Computed values

compound  space group  case  method  result
orthorhombic Zr2PtPdAl2  Amm2, orthorhombic  -  DFT (PBEsol)  DOS within ~0.4 eV of EF 0.573 states/eV per atom
In7As2Sb5  C2/m  neutral Sb-on-As antisite, 42-atom cell  optPBE-vdW  DOS within ~0.4 eV of EF 0.568 states/eV per atom
MgSc2Pt2  P4/mbm  (100) surface, 7.5 Å film  DFT (r2SCAN)  vacuum work function 3.38 eV
GaAl4As4Sb  I-4m2  (100) surface, 4.1 Å film  DFT (PBEsol)  surface energy 0.61 J m-2
orthorhombic IrCo6Ni5(001) surface  Immm, orthorhombic  15.7 Å thick layer  DFT (r2SCAN)  DOS within ~0.2 eV of EF 0.880 states/eV per atom; spin polarization near EF -62.82 %; highest spin moment of any atom 2.145 μ_B
tetragonal Ti12PtIn3  P4/mmm, tetragonal  neutral In monovacancy (site 2 of 2), 32-site supercell  DFT (r2SCAN)  DOS within ~0.4 eV of EF 1.385 states/eV per atom
orthorhombic Ca2PtO4  Pbam, orthorhombic  neutral O monovacancy (next to 4 Ca and 1 Pt), relative to the pure elements, supercell of 28 atoms  r2SCAN+D3(BJ)  ΔEf 3.92 eV
tetragonal Sc2IrAl  P4/mmm, tetragonal  neutral Al monovacancy, 32-site supercell  SCAN+rVV10  DOS within ~0.4 eV of EF 0.494 states/eV per atom
Ti2RuB2  P4/mbm  (100) surface, 5.8 Å film  DFT (PBEsol)  DOS within ~0.2 eV of EF 0.870 states/eV per atom
Ga3Al2Sb5  C2  (100) surface, 4.8 Å film  HISS  E_vac − E_CBM 4.53 eV
monoclinic Fr2SbAs2  C2/m, monoclinic  -  hybrid DFT (HSE06)  theoretical density 5.154 g/cm3; nearest-neighbor distance averaged over all atoms 3.023 Å; lattice parameter a 10.10 Å; b 11.04 Å; lattice parameter c 9.559 Å; conventional unit-cell parameter β 119.8 °
hexagonal Au4CuSn3  P-6m2, hexagonal  -  DFT (PBEsol)  DOS within ~0.4 eV of EF 0.398 states/eV per atom